## amorphous SiO2 with a surface OH density of 4.1 nm⁻², band of the antisymmetric C-H stretch of CH3 bonded to O (the higher in wavenumber of 2 such; 3 modes per cell) at the reacting site after the step O-H* + O-Hf(OMe)3* → (O)2Hf(OMe)2* + MeOH (earlier: Hf(OMe)4 monomer binds at O-H and loses OMe as MeOH), 1.5 nm² per periodic cell
r2SCAN+rVV10 results
remark: such values missed their lab check in r2SCAN+rVV10; one small patch, and a learned potential made the glass; the product may have lower forms
min. harmonic freq. in the band: 3062 cm⁻¹
harmonic vibrational frequency of the band's highest mode: 3074 cm⁻¹